Crystal	Space group	Case	Functional	Remark	Result
elementary step Al(CH₃CH(CH₂)CH₃)Cl₂* → CH₃CH(CH₂)CH₃* + AlCl₂* on RuAl(100) with Al termination	-	-	harmonic transition-state theory on rev-vdW-DF2	this method missed its lab check on barriers	lg(k_fwd/s⁻¹) at 200 °C 1.7; lg(k_fwd/s⁻¹) at 300 °C 3.7; lg(k_fwd/s⁻¹) at 400 °C 5.2; log10 kb (s⁻¹ per site, unit coverages) at 300 °C 8.7; log10 of the reactive sticking probability at 300 °C 0.0
gas-phase reaction Mg(nPr)2 → MgH(nPr) + propene	-	-	CCSD(T)//PBE0-D3(BJ)	not checked against measurements	enthalpy of activation, ΔH‡, at T = 298 K for one step 131.0 kJ mol⁻¹
reaction Rh(acac)* + O* → Rh(CH3C(O)CHC(CH2)O)* + OH* on Rh(211)	-	acac: acetylacetonate	rev-vdW-DF2	this method missed its lab check	activation energy relative to the separately adsorbed reactants 1.07 eV
the reaction IrO(Cp)* → Ir(Cp)* + O* on Ir(111)	-	-	r2SCAN+rVV10//rev-vdW-DF2	the same calculation in rev-vdW-DF2 missed its lab check; the barrier may be far too high, as the path may not begin at the reactant's lowest pose	activation energy from the adsorbed reactant 0.61 eV
H_i in a-Ga-Zn-O (Ga:Zn = 2:1)	-	averaged over O sites with 1 Ga + 2 Zn neighbours	r²SCAN	a learned potential made the glass; not checked against measurements	ΔE relative to the O-site average, q = +1 -0.38 eV
Ta	Im3̄m	substitutional Ru (Ta site) at the 1/2⟨111⟩ dislocation of screw character, b = 1/2⟨111⟩, line direction ⟨111⟩, defect spacing of 8.5 Å along the line	PBEsol	-	shortest bond length of Ru at the dislocation core 2.72 Å; q_Löwdin(Ru) at the dislocation core 0.19 e; distance of the lowest-energy site from the dislocation core centre 5.8 Å; ΔV/V (Voronoi) of its most favorable site in the clean core -0.3 %
Ru(0001) + 6.0 Cl nm⁻² (terrace)	-	etch step *RuCl3 + *Cl → RuCl4(g) (the Ru is an adatom, and takes Cl from the terrace), 1.01 nm² surface cell	r2SCAN+rVV10	-	ZPE correction to Ea 0.00 eV
breaking of the Si-N bond by F⁻(aq) in silicon nitride modeled as the cluster Si(NHSiH₃)(NH₂)₂-NHSiH₃	-	extra explicit waters: 3, etchant: 1 M, mechanism: associative	ωB97M-V/SMD//B3LYP-D4	this method missed its lab check	reactant complex (RC) electronic energy relative to infinitely separated reactants -42.0 kJ mol⁻¹; relative electronic energy of TS1 (Si–F bond forming, separated reactants = 0) -19.1 kJ mol⁻¹; electronic energy of the first intermediate (adduct) relative to the separated reactants -39.1 kJ mol⁻¹; electronic energy change from the isolated reactants to transition state 2 (hydrogen transfer) 0.9 kJ mol⁻¹; electronic energy of the adduct intermediate IM2 with respect to the separated reactants -10.6 kJ mol⁻¹; electronic energy of TS3 (Si-N bond cleavage) relative to the separated reactants 9.3 kJ mol⁻¹
α-cristobalite SiO₂(101) with single silanols (one OH per surface Si) at 4.9 per nm²	-	reaction O-AlCl2* + H2O → O-AlCl(OH)* + HCl (co-reactant's ligand exchange; following O-H* + AlCl3 → O-AlCl2* + HCl; the grafted Al is bonded to one O and one OH of the surface), 1.63 nm² surface cell	r2SCAN+rVV10	-	zero-point vibrational energy (ZPVE) correction to the barrier height, measured from the adsorbed state 0.00 eV; ΔZPE of the transition state relative to the separated reactants 0.07 eV; change in zero-point energy on adsorption, before reaction 0.06 eV; ΔE_ZPE of the overall reaction, from separated reactants to separated products -0.06 eV
the reaction AlH2(hfac)* → AlH2* + hfac* on Al-terminated θ-CuAl2(001)	-	hfac: hexafluoroacetylacetonate	harmonic transition-state theory on optB88-vdW//rev-vdW-DF2	the same calculation in rev-vdW-DF2 missed its lab check on barriers; DFT didn't follow the whole path	lg(k_fwd/s⁻¹) at 200 °C 3.4; lg(k_fwd/s⁻¹) at 300 °C 5.0; lg(k_fwd/s⁻¹) at 400 °C 6.2; log10 of the reactive sticking probability at 300 °C 0.0
one H2O inserted into the amorphous Ga₂O₃ network as either an intact molecule or a pair of hydroxyls	-	at a site beside a void where it rests at charge 0 as two hydroxyls, with O bonded to Ga at 1.93 Å, Ga at 2.07 Å, Ga at 2.23 Å, and O bonded to Ga at 1.98 Å, Ga at 2.05 Å	r²SCAN	a learned potential made the glass; not checked against measurements, and a related check on crystals missed; one site in one model	reaction energy for dissociation of the molecule into two hydroxyls -0.29 eV
a 4-atom Ru cluster on monolayer WS2	-	lowest form found, unreacted with the surface	PBEsol	the same calculation in r2SCAN+rVV10 missed its lab check; rests on an intact structure that is metastable against reacting with the surface	fragmentation energy into adsorbed clusters of 2 and 2 atoms 3.04 eV
indium gallium zinc oxide (InGaZnO₄)	P2/m	substitutional chromium impurity at the gallium site (Cr_{Ga}), Ga and Zn ordered in rows, charge +2, spin 1/2, about Cs symmetry, nucleus: In with 6 O at 2.14 to 2.40 Å, 3.61 Å from the atom with the most spin	HSE06	-	¹¹⁵In nuclear quadrupole coupling constant 253 MHz; EFG asymmetry parameter η 0.44; Voronoi spin population of the atom 0.000 electrons; s-projected spin magnetization within the atom's PAW sphere 0.001 electrons
reaction in which aqueous peracetic acid oxidizes the silicon–hydrogen bond of the SiH₂(GeH₃)-H cluster model for SiGe	-	reactants plus 3 explicit H2O, etchant conc. 1 M, multistep oxidative route	PBE0-D3(BJ)/SMD//B3LYP-D4	this method missed its lab check; the change with temperature is unreliable	common logarithm of the transition-state theory (TST) rate per bond per second in 1 molar etchant at 80 °C -5.6
Si(110) topped by SiO₂ and then HfO₂	-	Si dangling bond (backed by three Si, a centre of the Pb family) near the interface, interface 4 (lower Si(110) face in contact with SiO₂), 0.9 Å into the Si	HISS	one site in one model; shallow levels aren't counted	thermodynamically stable charge state with the Fermi level at the Si valence band maximum 1 e; stable charge q with the Fermi energy at the bottom of the Si conduction band -1 e
native copper oxide modeled as Cu₂O(100) with 5.6 bridging OH nm⁻²	-	bis(ethylcyclopentadienyl)ruthenium adsorbed on a full inhibitor layer of ethanol (bound by EtOH + OH* → C2H5O* + H2O; 5.6 per nm²), less one molecule per cell,, 1.43 nm² supercell	HSE06-D3(BJ)//r2SCAN+rVV10	not checked against measurements	molecular adsorption energy, E(surface + molecule) − E(surface) − E(molecule) -0.78 eV
a parallel bilayer of MoS2 in AbA BcB stacking	-	under a vertical pressure of 4 GPa, sites lettered from the bottom, anions in capitals	r2SCAN+rVV10	not checked against measurements	energy of the valence band top at the Gamma point measured from the vacuum level above -5.484 eV; fraction of the VBM probability density in layer 1 from the bottom 46 %; fraction of the VBM probability density in layer 2 from the bottom 55 %; conduction band minimum at K relative to the top vacuum level -4.527 eV; share of the CBM partial charge density in layer 1 from the bottom 100 %; share of the CBM partial charge density in layer 2 from the bottom 0.00 %
Si(100)-(2×1), with one H on each dimer atom	-	C atom (in C10H24MoN3; bonded to N and 3 C; one of 2 alike) of the adsorbed product of the step Si-H* + Mo(NtBu)2(NMe2)2 → Si-Mo(NtBu)2(NMe2)* + HNMe2, coverage 0.85 per nm²	PBEsol ΔSCF on r2SCAN+rVV10 geometries	not checked against measurements; the product may have lower forms	core-level C 1s binding-energy shift (relative to C bonded to N and 3 C in gaseous Mo(NtBu)2(NMe2)2) -0.29 eV
clean (0001) surface of cobalt	-	C atom (in C4H9S; bonded to 2 H and 2 C; one of 2 alike) of reacted BuSH (split into C4H9S (on Co) and H (on Co)), adsorbate coverage of 1.19 per nm²	PBEsol ΔSCF on r2SCAN+rVV10 geometries	not checked against measurements; other products may be lower; the hole is probably overscreened in this small cell	core-level C 1s binding-energy shift (relative to C bonded to 2 H and 2 C in gaseous BuSH, 1.52 and 1.53 Å from its heavy neighbours, after adding the adsorbate-free surface's work function) -1.07 eV
amorphous In-Ga-Zn-O (In:Ga:Zn = 5:1:3)	-	O atom (bonded to 2 In and 1 Ga; to 2 In, 1 Ga and 1 Zn without the defect; 3.97 Å from the defect) at interstitial H (charge -1; as H on metal; nearest metals In at 1.9 Å, In at 2.1 Å, Ga at 2.2 Å, Zn at 3.0 Å and Zn at 3.1 Å)	r²SCAN	such values missed their lab check; a learned potential made the glass; usually not the lowest form at this charge	¹⁷O quadrupolar coupling constant C_Q 4.28 MHz; EFG asymmetry parameter η 0.47
the gas-phase reaction InMe3 + H2O → InMe2(OH) + CH4	-	-	PBE0-D3(BJ)	-	absolute wavenumber of the transition state's imaginary normal mode 1312 cm⁻¹; TS O-H bond distance (cleaving bond) 1.224 Å; TS In-C bond distance (cleaving bond) 2.442 Å; length of the incipient C-H bond at the first-order saddle point 1.429 Å; length of the incipient In-O bond at the first-order saddle point 2.216 Å
SnF₂ + O⁻ channel of DEA to gaseous SnOF₂	-	-	CCSD(T)//ωB97X-D3(BJ)	not checked against measurements	0 K thermochemical threshold energy 0.62 eV
galena (PbS)	-	substitutional tin impurity at the lead site (Sn_{Pb})	r2SCAN+rVV10 with HSE06 band edges	this method missed its lab check on levels	ZPL energy for hole capture by the +1 charge state 0.45 eV; relaxation energy for hole capture in charge state +1 0.37 eV; avg. phonon energy (h⁺ capture at q = +1) 12 meV; lower bound on the electron–phonon coupling strength (Huang–Rhys S) for hole capture at defect charge +1 31.6; classical activation energy for non-radiative capture of a hole by the defect with charge +1 0.00 eV
dissociation of adsorbed SiCl₂OCH₃ into adsorbed CH₃O and SiCl₂ on the Si-terminated NbSi₂(101̄2) surface	-	-	rev-vdW-DF2	this method missed its lab check	activation energy from the adsorbed reactant 0.50 eV
Al	Fm3̄m	[110] compression with full transverse and shear relaxation	r²SCAN	past the peak, where the crystal may have given way; past the first instability in r2SCAN	separation r(Al–Al) of the neighboring atoms pulled apart most under compression to 25.5% strain 3.850 Å
CH₃C(CH)NCHC adsorbate on CoSi₂(111), Si-terminated	-	-	rev-vdW-DF2	-	shortest C–Si bond length between adsorbate and surface 1.83 Å; shortest C–Co bond length between adsorbate and surface 1.97 Å; shortest N–Si bond length between adsorbate and surface 1.84 Å; max. C-C bond length (adsorbate) 1.50 Å; max. C-N bond length (adsorbate) 1.43 Å
gas-phase reaction AsH2I → AsH + HI	-	-	transition-state theory on ωB97M-V	not checked against measurements; spin-contaminated; the products need a change of spin	log10[k∞(200 °C)/s⁻¹] -10.0; log10[k∞(300 °C)/s⁻¹] -5.8; log10[k∞(400 °C)/s⁻¹] -2.8
protonolysis reaction WCl₆ + CH₃CH(CH₃)OH → W(CH₃CH(CH₃)O)Cl₅ + HCl in the gas phase	-	-	PBE0-D3(BJ)//ωB97X-D3(BJ) (ωB97X-V for some structures)	the same calculation in ωB97M-V missed its lab check on activation energies	enthalpy of the singlet transition state relative to the separated reactants at 298 K 60.6 kJ mol⁻¹
Nb + Cs system (two neutral atoms in free space)	-	best candidate found for the electronic ground state	scalar-relativistic r2SCAN	-	energy of the highest occupied orbital at an internuclear distance of 1.4 Å -4.28 eV; energy of the highest occupied orbital at an internuclear distance of 1.5 Å -4.13 eV; energy of the highest occupied orbital at an internuclear distance of 1.6 Å -3.85 eV; energy of the highest occupied orbital at an internuclear distance of 1.8 Å -3.32 eV; energy of the highest occupied orbital at an internuclear distance of 2 Å -2.93 eV; energy of the highest occupied orbital at an internuclear distance of 2.2 Å -2.53 eV
a 6-atom Co cluster on bare monoclinic HfO2(-111)	-	lowest form found, unreacted with the surface	r2SCAN+rVV10	this method missed its lab check; rests on an intact structure that is metastable against reacting with the surface	energy gain per atom on clustering of isolated adatoms (positive if clustering is favorable) 1.21 eV; detachment energy of one atom to an isolated adatom 1.76 eV
CH₃C(CH₃)NCCHN(ads) → CH₃C(CH₂)NCCHN(ads) + H(ads) on CoAl(110) with mixed Al/Co termination	-	-	rev-vdW-DF2	-	stretched C-H bond length in the TS geometry (bond breaking) 1.52 Å; rigid-slab imaginary frequency at the first-order saddle point, given as a positive number 965 cm⁻¹; net Bader charge of the adsorbate at the transition state -2.16 e; ΔZPE‡ (forward) -0.18 eV
gallium arsenide (GaAs)	-	vacancy on the arsenic sublattice (V_{As}), charge +1, atom: Ga with 3 As at 2.40 Å, 2.9 Å from the defect	HSE06 ΔSCF on r2SCAN geometries	such values missed their lab check, which had only other elements; one k-point can split like atoms by about 0.3 eV	binding-energy shift of the Ga 2p photoemission peak from its position in the defect-free material 0.79 eV